Simulation summary

DFT-r2SCAN run on orthorhombic lithium nitride (LiN) (space group #71) finished: enthalpy of formation = -0.4 eV atom⁻¹